Calculated properties

PET-OMAD-S (machine-learned potential) gives the neutral point defect Os_Hf in HfOsP in #157 (27-atom cell, chemical potentials of the pure elements) a formation energy E_f of 3.4 eV.
BEEF-vdW predicts that the point defect Pb_Cu in Cu3AsS4 in #215 (substitution level 1/12) (remark: doubtful: it includes the strain energy of another functional's geometry) has a ΔE_sub of 0.7 eV.
r²SCAN-L gives the neutral point defect Va_Ba (site 2 of 2) in BaPdTe in #187 (36-atom cell, chemical potentials of the pure elements) (remark: doubtful: it includes the strain energy of another functional's geometry) a formation energy E_f of 3.5 eV.
r2SCAN predicts that the clinopyroxene CaFeGe2O6 (001) surface (film thickness 10.4 Å) has a computed band gap E_g of 0.4 eV.
N12 predicts that the point defect In_Bi (next to 1 Bi, 6 Ca and 1 Zn) in Ca2Zn2Bi3 in #2 (substitution level 1/12) (remark: doubtful: it includes the strain energy of another functional's geometry) has a ΔE_sub of 0.6 eV.
r2SCAN predicts that the Zr2CoS4 (010) surface in #8 (film thickness 8.9 Å) (remark: doubtful) has an ionization energy of 4.6 eV.
LDA predicts that the (110) surface of Mg3VRh4 in P4/mmm (10.8 Å film) has a magnetic moment of 0.0 μ_B/atom.
PBEsol gives the Pd5Ag3 (110) surface in #69 (film thickness 6.8 Å) (remark: doubtful) a DOS near E_F (about ±0.2 eV) of 0.995 states/eV per atom.
Hartree-Fock gives Ca2C3 in Pnnm a V/N of 19 Å3/atom.
r2SCAN predicts that YAu2Al3 in #191 has a DOS near E_F (about ±0.4 eV) of 0.252 states/eV per atom.
r²SCAN+D3(BJ) gives a 2D slab of NbW4S5Se5 in #8 (2 ML) a computed band gap E_g of 0.0 eV.
PBEsol gives the neutral point defect Va_Ti in Hf3Ti2Ge3 in #193 (32-atom cell, chemical potentials of the pure elements) a formation energy E_f of 2.8 eV.
MACE-MPA-0 (machine-learned potential) predicts that the point defect Ta_Cu in copper(I) tetracyanoborate in #215 (substitution level 1/4) has a ΔE_sub of -1.3 eV.
r2SCAN gives the point defect Pt_Ag in Ag2CdSiSe4 in #121 (substitution level 1/8) a cell length a of 5.830 Å, a c of 11.98 Å, an average distance from the dopant site to its 4 nearest neighbors of 2.493 Å and a ΔV_atom/V_atom of -1.038 %.
rMS-RPBEl predicts that the point defect W_Mo in CsVMo2O8 in #147 (substitution level 1/6) (remark: doubtful: it includes the strain energy of another functional's geometry) has a ΔE_sub of -0.4 eV.
PBEsol gives the point defect Pt_Sn in ilmenite-type calcium metastannate (substitution level 1/8) a ΔE_sub of 3.6 eV.
r²SCAN+D3(BJ)-ATM gives a neutral Al vacancy in Ag5Al in P4/mmm (24-atom cell, Ag-rich) (remark: doubtful) a formation energy E_f of 0.7 eV.
r2SCAN gives the point defect Al_Pt in SnPtS3Se in #12 (substitution level 1/8) a cell length a of 12.53 Å, a lattice constant b of 7.208 Å, a c of 7.385 Å, an average distance from the dopant site to its 6 nearest neighbors of 2.497 Å and a ΔV_atom/V_atom of -0.510 %.
r2SCAN predicts that the point defect Sr_Na (site 1 of 2) in sodium manganese orthosilicate in #7 (substitution level 1/8) (remark: doubtful: the moment doesn't fit the electron count, so bands are partly filled on this k-mesh) has a cell spin magnetic moment of 20.11 μ_B and a maximum local spin moment of 4.202 μ_B.
r2SCAN predicts that the neutral point defect Va_Se in WSeTe in #59 (24-atom cell, chemical potentials of the pure elements) (remark: doubtful: it includes the strain energy of another functional's geometry) has a formation energy E_f of 3.1 eV.
PET-OMat-S (machine-learned potential) predicts that the point defect Ga_In (11-fold site) in Sc3Ni2In4 in #174 (substitution level 1/12) has a ΔE_sub of -0.4 eV.
HSE06 gives Zr substituting for Ca in Ca2Al2O5 in Ima2 (1 in 8) a computed largest eigenvalue gap in the neighborhood of the Fermi level of 3.550 eV, a computed highest occupied to lowest unoccupied eigenvalue gap of 1.210 eV, a cell spin magnetic moment of 2 μ_B and a maximum local spin moment of 0.724 μ_B.
MACE-MPA-0 (machine-learned potential) predicts that Sr2PdAu5Ga2 in #99 has a ΔH_f of -0.6 eV atom⁻¹.
PBEsol+D3(BJ) predicts that the point defect I_S (site 1 of 4) in selenium disulphide in #1 (6.25% I doping) (remark: doubtful) has a computed largest eigenvalue gap in the neighborhood of the Fermi level of 0.728 eV.
r2SCAN predicts that β1-Cu3Al in #225 has a cell length a of 5.784 Å. Measurements on it find a = 5.84 Å (β1, BiF3 type, listed for 300-600 C).
PBEsol gives Mg5BeNiO8 in Immm (remark: doubtful: the cell and its end members may not have kept one structure) a mixing energy relative to Mg6NiO8 and Be6NiO8 in the Fm-3m structure of 44.68 meV per atom.
HSE06 gives a slab model of the (001) surface of Fe5Co6Al (approximately 12 Å thick, {110} in cubic notation, with iridium replacing the outermost cobalt) a computed band gap E_g of 0.0 eV.
BEEF-vdW gives Pb6S2Te3Se in #5 (remark: doubtful) a hole effective mass (harmonic mean over directions) of 0.137 m_e.
r2SCAN gives the point defect Bi_Pt in fluorite-type platinum dialuminide (substitution level 1/16) a cell length a of 5.948 Å, an average distance from the dopant site to its 8 nearest neighbors of 2.868 Å and a ΔV_atom/V_atom of 2.247 %.
r2SCAN gives ZrRuGe in #62 a ΔH_f of -0.8 eV atom⁻¹.
r²SCAN+SOC gives the point defect La_Sr in Sr2MgPd3Ge4 in #21 (substitution level 1/6) a DOS near E_F (about ±0.4 eV) of 0.454 states/eV per atom.
N12 gives the point defect Pb_Al in CuZn2AlS4 in #121 (substitution level 1/5) a computed largest eigenvalue gap in the neighborhood of the Fermi level of 1.489 eV and a computed highest occupied to lowest unoccupied eigenvalue gap of 0.000 eV.